{"compound": "Zr2Ni2Sn", "space_group": "P4/mbm", "method": "DFT-r2SCAN", "ΔEf [eV atom⁻¹]": -0.59}
{"compound": "C1 N1 V2", "space_group": "P4/mmm", "system": "without spin polarization", "method": "DFT-r2SCAN", "rigidity modulus [GPa]": 212, "tensile modulus [GPa]": 524}